(Al, Ta) co-doped anatase TiO₂ (2 Al_Ti + 2 Ta_Ti in 8 f.u.) (lowest-energy configuration found, zero stress, space group C222) was studied in HSE06 on r2SCAN+rVV10 geometries (remark: not checked against measurements), where its calculated energy band gap equals 4.03 eV.
an O vacancy near the o-Hf₀.₅Zr₀.₅O₂(100)/a-SiO₂ interface (site in the amorphous SiO₂ film, 3.0 Å off interface 1, CN = 2 (Si)) was studied in HSE (remark: one site in one model; shallow levels aren't counted), where its most stable charge state for EF at the valence band maximum of orthorhombic Hf₀.₅Zr₀.₅O₂ equals 2 e and its lowest-energy charge state with the Fermi level at the conduction-band minimum of orthorhombic Hf₀.₅Zr₀.₅O₂ equals 0.00 e.
Within r²SCAN, interstitial Na in FeSi-type RuSi [P213] (remark: a lower state may be missing) is found to have an unpaired electron count at charge +1 of 0.0 and an unpaired electron count at charge 0 of 1.
Within r2SCAN+rVV10, one triplet O2 molecule in organosilicate glass (SiCOH) with CH3/Si = 2/3 (Si₂₇C₁₈O₄₅H₅₄ model) (lowest-energy solute site in one amorphous cell, centred 2.82 Å from the nearest atom of the solute-free host, minimum solute–host separation r(O–H) = 2.61 Å) (remark: not checked against measurements; the glass is a bond-switching model; the search can miss sites where the gas takes an electron or reacts) is found to have a solution energy (relative to the free gas, negative if bound) of -0.29 eV and a zero-point correction to the dissolution energy of 0.02 eV.
Within r2SCAN on HSE06 geometries, a vacancy of C next to interstitial H in 4H-SiC [P63mc] (4H polytype, charge 0, spin 1/2, on the quasi-cubic site of C, about Cs symmetry, nucleus: C with 4 Si at 1.88 to 1.90 Å, 1.9 Å from the atom with the most spin) is found to have a ∫(ρ↑ − ρ↓) dV over the atom's Voronoi cell of 0.049 electrons.
A Si atom (in C6H18N3Si; bonded to 3 N, and to 3 Co of the surface) of reacted SiH(NMe2)3 (split into C6H18N3Si (on Co) and H (on Co)) on clean Co(0001) (coverage 1.19 × 10¹⁴ cm⁻²) was studied in r2SCAN ΔSCF on r2SCAN+rVV10 geometries (remark: not checked against measurements; other products may be lower), where its core-level Si 2p3/2 binding-energy shift (relative to Si bonded to H and 3 N in gaseous SiH(NMe2)3, after adding the adsorbate-free surface's work function) equals -0.54 eV, its initial-state part of the Si 2p3/2 shift (relative to Si bonded to H and 3 N in gaseous SiH(NMe2)3, after adding the adsorbate-free surface's work function) equals 2.19 eV and its final-state (screening) part of the Si 2p3/2 shift (relative to Si bonded to H and 3 N in gaseous SiH(NMe2)3, after adding the adsorbate-free surface's work function) equals -2.73 eV.
gaseous AsH2(CF3) (name: (trifluoromethyl)arsine) was studied in ωB97X-D3(BJ), where its Hirshfeld charge of the arsenic atom equals 0.14 e, its net charge on each H atom from Hirshfeld population analysis equals 0.00 e and its Hirshfeld charge q(CF₃) equals -0.13 e.
Within optB88-vdW//rev-vdW-DF2, AlH(CH₃)(ads) → Al(CH₃)(ads) + H(ads) on Al-terminated RuAl(100) (remark: this method puts whole depositions too far uphill) is found to have a ΔrE for separately adsorbed species of 0.69 eV.
The reaction Cl* + H* → HCl(g) (recombinative desorption) at neighbouring atoms of two dimers in one row (Si-Cl and Si-H) on otherwise clean Si(001)-2×1, with one As atom as the first atom's partner in its dimer (2.36 nm² cell) was studied in RPBE//r2SCAN+rVV10 (remark: r2SCAN+rVV10 missed its lab check on barriers; the saddle may be that of another motion), where its forward activation energy equals 2.74 eV.
Within ωB97X-D3(BJ), gaseous Fe(CO)3(NMe3)⁻ (doublet, anion of: tricarbonyl(trimethylamine)iron) is found to have a Hirshfeld charge of the iron atom of -0.14 e, a Hirshfeld q_min(CO ligand) of -0.35 e, a max. signed Hirshfeld charge on one CO ligand of -0.29 e, a Hirshfeld charge on the trimethylamine ligand of 0.11 e, an integrated spin density on the Fe atom (Hirshfeld partitioning) of 1.22 and a lowest Hirshfeld ligand spin population ρs(CO) of -0.09.
Te_Sb at the (111) intrinsic stacking fault in AlSb [F4̄3m] (in the q = +1 charge state) was studied in r2SCAN (VASP) (remark: not checked against measurements; uncertain by about 0.005 eV from the potential step across the fault), where its dopant segregation energy at the site closest to the fault plane, taken from the side of the polar fault with the lower dopant energy, negative values meaning segregation is favored equals -0.011 eV.
the reaction SiF₃(NHSiH₃) + NH₂OH → SiF₃(ONH₂) + SiH₃(NH₂) in aqueous solution (undissociated solutes at 1 mol L⁻¹ in pure water, no explicit solvent molecules) was studied in ωB97M-V/SMD//B3LYP-D4 (remark: checked against only a few measurements), where its free-energy change ΔG from reactants to products at 25 °C equals -12.3 kJ/mol and its electronic energy difference ΔEel (products minus reactants) equals -9.1 kJ/mol.
Within r2SCAN+rVV10, HfO₂ + 12.5 at.% Al (cation basis), orthorhombic Pbca, antipolar, with 3.12% of O sites empty to balance the dopant charge (zero stress, one Hf₂₈Al₄O₆₂ special quasirandom structure (SQS)) is found to have an ECN of Al of 5.3, an average bond length of Al of 1.935 angstrom, an ECN of Hf of 6.6, an average bond length of Hf of 2.121 angstrom, an ECN of O of 3.3 and an average bond length of O of 2.093 angstrom.
the reaction CH3C(O)CHC(CH2)O* → CH3C(CH)O* + CH2CO* on Cu(111) was studied in harmonic transition-state theory on r2SCAN+rVV10//rev-vdW-DF2 (remark: the same calculation in rev-vdW-DF2 missed its lab check on barriers), where its log₁₀ of the forward rate constant kf (s⁻¹) at 200 °C equals -1.4, its log₁₀ of the forward rate constant kf (s⁻¹) at 300 °C equals 1.4, its log₁₀ of the forward rate constant kf (s⁻¹) at 400 °C equals 3.3 and its log10 of the reverse rate constant in s⁻¹ at 300 °C, per site at unit coverages equals 11.0.
gaseous Ir(CNMe)⁻ (singlet, anion of: (methyl isocyanide)iridium) was studied in r2SCAN-D4//ωB97X-D3(BJ), where its S–T gap E_triplet − E_singlet (without ZPVE) equals 0.61 eV.
Within HSE, LuSi [Cmcm] (remark: not checked against measurements) is found to have a ballistic-limit conductance per cross-sectional area, current crossing the (001) plane of 0.765 ×10¹⁵ S/m², a ballistic-limit conductance per cross-sectional area, current crossing the (100) plane of 0.229 ×10¹⁵ S/m², a ballistic-limit conductance per cross-sectional area, current crossing the (010) plane of 0.301 ×10¹⁵ S/m², a ballistic-limit conductance per cross-sectional area, current crossing the (110) plane of 0.244 ×10¹⁵ S/m², a ballistic-limit conductance per cross-sectional area, current crossing the (101) plane of 0.590 ×10¹⁵ S/m² and a ballistic-limit conductance per cross-sectional area, current crossing the (011) plane of 0.723 ×10¹⁵ S/m².
a 4-atom Ir cluster on α-cristobalite SiO2(101) with 4.9 NH2 per nm² (lowest form found, unreacted with the surface) was studied in GGA-PBEsol (remark: the same calculation in r2SCAN+rVV10 missed its lab check; may include a change of the surface itself; rests on an intact structure that is metastable against reacting with the surface; the surface is metastable, as it has a lower form), where its binding energy per atom relative to isolated adatoms (positive = bound) equals 1.11 eV, its ΔE per atom relative to bulk metal equals 3.46 eV, its energy released per atom on forming the adsorbed cluster from free gas-phase atoms (positive if exothermic) equals 4.91 eV and its energy required to break up into separate 2- and 2-atom clusters on the surface equals 2.85 eV.
Within transition-state theory on ωB97M-V//r2SCAN+rVV10, the reaction NH2* + AcOH → OAc* + NH3 (AcOH = acetic acid) on NH₂/NH-terminated amorphous Si₃N₄ (4.3 NH₂/nm², 4.3 NH/nm²) (supercell area 1.16 nm², p_gas = 10 Pa) (remark: r2SCAN+rVV10 missed its lab check on sticking probabilities; an unconfirmed saddle; its edge-sharing tetrahedra may be unusually reactive; one patch of a glass that a learned potential made; the slab has a lower form; with estimated vibrations) is found to have a log10 of the net rate per site in s⁻¹ at 150 °C, ignoring competing reactions of 0.3, a log10 of the net rate per site in s⁻¹ at 250 °C, ignoring competing reactions of 0.1, a log10 of the net rate per site in s⁻¹ at 350 °C, ignoring competing reactions of 0.0 and a log10 of the net rate per site in s⁻¹ at 450 °C, ignoring competing reactions of -0.1.
Within ωB97M-V//ωB97X-D3(BJ), the gas-phase ion-pair formation e⁻ + MoCl3(NEtMe) → MoCl3⁻ + NEtMe⁺ (rearranged) + e⁻ (remark: not checked against measurements) is found to have a thermodynamic threshold energy at 0 K of 5.47 eV.
Within ωB97M-V/SMD//B3LYP-D4, the aqueous hydrolysis of the silicon model compound Si(SiH₃)₃-SiH₃ at the Si-Si bond (in neat water with 3 additional explicit waters, direct route without adduct formation) (remark: this method missed its lab check) is found to have an electronic energy of the reactant complex relative to the isolated reactants of -18.9 kJ/mol, an electronic energy of the first transition state relative to the separated reactants (Si-O forms, Si-Si breaks and H transfer) of 116.1 kJ/mol, an electronic energy change from the separated reactants to the intermediate in which the bond is broken and the central atom bears a new group of 105.6 kJ/mol, an Eel(TS2, 2 H transfers) − Eel(separated reactants) of 111.5 kJ/mol and an electronic energy of the exit-channel complex relative to the separated-reactant asymptote of -53.9 kJ/mol.
the reaction MoCp(CO)2(NO)* + O* → Mo(CO)2(NO)* + cyclo[CH(O)CHCHCHCH]* on Mo(111) was studied in harmonic transition-state theory on rev-vdW-DF2 (remark: this method missed its lab check on barriers; only an estimate, as no saddle converged), where its lg(kf/s⁻¹) at 200 °C, site-normalised, unit coverages equals -11.7, its lg(kf/s⁻¹) at 300 °C, site-normalised, unit coverages equals -7.6, its lg(kf/s⁻¹) at 400 °C, site-normalised, unit coverages equals -4.7 and its log10 of the reverse rate constant in s⁻¹ at 300 °C, per site at unit coverages equals 3.1.
Within r²SCAN, Pca2₁ ZrO₂ with 6.25% La on cation sites, compensated by vacancies on 1.56% of O sites (film orientation (001), +2% biaxial strain, Zr₃₀La₂O₆₃ simulation cell, one quasi-random structure) (remark: not checked against measurements) is found to have a mean static relative permittivity at constant strain of 30.1, a through-thickness static dielectric constant at fixed strain of 32.4, a one third of the trace of the optical dielectric tensor of 4.95, a long-axis (a) static dielectric constant, strain-clamped of 23.8, a constant-strain static dielectric constant, b-axis component of 34.1 and a polar-axis (c) static dielectric constant, strain-clamped of 32.4.
Within PBEsol ΔSCF on r2SCAN+rVV10 geometries, a C atom (bonded to 3 H and C; one of 2 alike) of intact adsorbed iPrOH on Ir(111) slab with a p(2×2) array of O adatoms in threefold fcc positions (¼ monolayer) (coverage 0.98 × 10¹⁴ cm⁻²) (remark: not checked against measurements; the hole is probably overscreened in this small cell) is found to have a core-level C 1s binding-energy shift (relative to C bonded to 3 H and C in gaseous iPrOH, after adding the adsorbate-free surface's work function) of -0.26 eV.
near-interface H interstitial in the m-HfO₂(001)/a-SiO₂ stack (z = 1.6 Å into a-SiO₂ (z = 0 at interface 1), nearest bonded atoms 1 O at q = +1 and 1 Si at q = -1) was studied in HSE (remark: one site in one model; shallow levels aren't counted; includes a wider rearrangement of the stack), where its stable charge state with the Fermi level at the VBM of monoclinic HfO₂ equals 1 e and its stable charge state at EF = E_CBM of monoclinic HfO₂ equals -1 e.